First-principles data

Crystal & Symmetry & Functional & Result \\
\hline
GeSiTi2 & C2/m & PBE & average volume per atom 15.5 Å^3/atom \\
Bi4SeTe5 & Pm & PBE0@PBE & calculated lowest direct band-gap energy E_dir 1.184 eV \\